Computed values

DFT-r2SCAN run on interstitial H in non-crystalline InGaZnO4, 168-atom sample no. 5 (remark: a learned potential made the glass; not checked against measurements; the RPA puts such levels lower in energy) finished: E_CBM − ε(+1/-1) for the lowest-energy site at each q (hydride only at q = -1) = -0.89 eV, Ec − E(+1/-1), lowest-energy site for each charge state = -0.49 eV